DFT results

tetragonal Mn3Pt2 (P4/mmm); OFR2 (remark: not the ground state; doubtful); calculated Eg 0.00 eV
orthorhombic CoCuAu8 (Cmmm); SOGGA (remark: not the ground state); spin polarization near EF -62.61 %; largest local magnetic moment (spin contribution) 1.696 μ_B
tetragonal TiNbN (P4/nmm); PBEsol; second-order elastic constant C33 377.8 GPa; second-order elastic constant C44 75.01 GPa; νH 0.338; longitudinal sound velocity vl (polycrystalline) 7.114 km s⁻¹; isotropic aggregate VS 3.518 km s⁻¹; Debye temperature ΘD from the average sound velocity 506.9 K
tetragonal Fe2CoMn2Ni (P4mm), keeping the Fe2CoPt2Ni lattice; MACE-MPA-0 (machine-learned potential) (remark: without LO-TO splitting); highest Γ-point phonon frequency 185 cm⁻¹
hexagonal WVRh6 (P-6m2); r²SCAN+SOC; density of electronic states g(E) within roughly 0.2 eV on either side of the Fermi level 0.628 states/eV per atom
triclinic K3ZnF6 (P-1); LDA (remark: doubtful: a missing or small moment may come from starting with too little spin, or none); density of electronic states g(E) within roughly 0.2 eV on either side of the Fermi level 1.000 states/eV per atom
trigonal Hf2Zr2O (P-3m1); r2SCAN (remark: without LO-TO splitting); highest Γ-point phonon frequency 425 cm⁻¹
stannite Cu2CdSnSe4 (I-42m), -3.6% biaxial strain in the (100) plane, other dimensions held; r2SCAN (remark: without LO-TO splitting); highest Γ-point phonon frequency 253 cm⁻¹
orthorhombic chlorine trifluoride (Cmc2_1); rVV10; calculated Eg 2.50 eV
tetragonal Cs2MgI4 (I4/mmm); DD-PBE0+SOC; calculated Eg 4.44 eV
rhombohedral Ta2Mo3 (R-3m); MS1; calculated Eg 0.00 eV
rhombohedral ordered Hg0.2Zn0.8Te (R3m), +1.5% [1-100] uniaxial strain; r²SCAN+D4; ΔE vs. the undeformed cell 1.219 meV per atom; uniaxial stress (tension positive) 0.889 GPa
monoclinic AsP3Te6 (Cm); HSE06+D3(BJ); hole effective mass mh* harmonically averaged over directions 0.109 mₑ; mixing enthalpy with respect to C2/m As2Te3 and C2/m P2Te3 0.343 meV per atom
tetragonal CaSrSb (I4/mmm); PBEsol (remark: doubtful: differences from other cells or methods may come from unequal k-meshes, smearings or other settings); αV/3 (300 K) 21.57 ×10⁻⁶ K⁻¹; CTE perpendicular to c at 300 K 28.00 ×10⁻⁶ K⁻¹; c-axis coefficient of thermal expansion (CTE) at 300 K 8.711 ×10⁻⁶ K⁻¹; average Grüneisen parameter at 300 K 1.616
Pb2MgSnTe4 (R-3m); LDA; formation energy per atom -0.46 eV/atom
tetragonal MgZn2WN4 (I-42m); PBEsol on HSE06 bands+SOC; isotropic average of the electron mobility at T = 300 K 94.75 cm²/(V s); electron mobility in the ab plane at 300 K 73.86 cm²/(V s); c-axis component of the electron mobility tensor at 300 K 136.5 cm²/(V s); 300 K hole mobility μp, avg. over crystal directions 48.46 cm²/(V s); basal-plane μp at 300 K 52.45 cm²/(V s); hole drift mobility μp (∥ c, T = 300 K) 40.48 cm²/(V s)
Ba7SrO8 (P-6m2); PBEsol; hole effective mass mh* harmonically averaged over directions 0.920 mₑ; GH 31.08 GPa; E_Hill 82.24 GPa; highest Γ-point phonon frequency of the simulation cell 435.3 cm⁻¹; mixing enthalpy with respect to P63/mmc BaO and P63/mmc SrO 9.581 meV per atom; νH 0.323
GeSi7 (Cmm2); r2SCAN; mean atomic volume 21.5 Å3/atom
Hf2NbRh6Zn3 (Immm), -0.75% uniaxial strain along [010]; r2SCAN (remark: without LO-TO splitting); highest Γ-point phonon frequency 224 cm⁻¹
monoclinic BiSbSeTe2 (P2/m); r²SCAN+D3(BJ); mean atomic volume 32.0 Å3/atom
CaZrP2O8 (P-3m1); HSE06; mass per unit volume 3.342 g/cm3; average nearest-neighbor distance 1.657 Å; unit-cell parameter a 5.216 Å; c 6.775 Å; mean distance between the calcium site and the 12 closest atoms 2.800 Å
cubic MnCoNiIn (F-43m); PBEsol; lowest zone-center optical phonon frequency (negative if imaginary) 201.2 cm⁻¹
monoclinic Li2ZnSiS2Te2 (C2); B3LYP; calculated Eg 2.86 eV
tetragonal RhPt2Al3 (P4/mmm); SCAN; density of electronic states g(E) within roughly 0.4 eV on either side of the Fermi level 0.360 states/eV per atom